Simulation summary

Formula; Symmetry; Case; Functional; WF [eV]
Zr2TiRuN4; P21/m; (010) slab, 8.0 Å slab; DFT (PBEsol); 3.47
La3Ta2N6; -; (101)-oriented film, ≈12 Å thick, Ta → Cr substitution at the outermost Ta sites; DFT (PBEsol); 3.26